Computed values

[r²SCAN+rVV10] Ag2InGaTe4(1 0 1) surface (space group No. 82): surface energy per unit area = 0.4 J/m^2
[r²SCAN] Hf4Ta5C6 (space group Cm): net magnetization = 0.0 Bohr magnetons per atom
[r²SCAN with spin-orbit coupling] Ca6CuSn2N (space group Fm-3m), temperature: 600, doping: 19: m*_cond (10¹⁹ electrons/cm³, 600 K) = 0.47 m_0, maximum n-type power factor at 600 K (τ = 10 fs) = 24.8 μW/(cm K²), n-type PF_max (best axis, 600 K, τ = 10 fs) = 24.8 μW/(cm K²), hole inertial (conductivity) effective mass at 600 K for p = 10¹⁹ cm⁻³ = 0.83 m_0, (S²σ)_max for hole doping (CRTA, τ = 10 fs, T = 600 K) = 86.8 μW/(cm K²), (S²σ)_max for hole doping along the highest-PF axis (CRTA, τ = 10 fs, T = 600 K) = 86.8 μW/(cm K²)
[PBEsol with the coupling to phonons] Zr4Nb4Ni (space group C2/m): electronic specific heat coefficient γ = 63.88 mJ/(mol K²)
[anisotropic Eliashberg theory in r²SCAN] Mg6B2N (space group No. 164), spin-orbit: if heavy: superconducting transition temperature from anisotropic Eliashberg theory in r2SCAN, including any correction for spin-orbit coupling = 13.5 K
[HSE06+D3] GaOCl (space group No. 29): calculated bandgap = 4.4 eV
[HSE06] Cs2HfTaON3 (space group No. 61): calculated bandgap = 3.4 eV
[r²SCAN] Li2Zn3O4 (space group I-43m): mode-averaged longitudinal polar-optical phonon energy = 63 meV, high-frequency dielectric constant ε∞ used in the polaron model = 3.75, zero-frequency permittivity ε(0) used in polaron modelling = 9.6